Calculations on Ga$_3$Al$_2$PSbAs$_3$ (Cm, no. 8) with PBE+D3 (remark: doubtful: it includes the strain energy of another functional's geometry) yield an alloy formation enthalpy from the Cm parent compounds Ga$_3$Al$_2$PAs$_4$ and Ga$_3$Al$_2$PSb$_4$ of 19.94 meV atom⁻¹.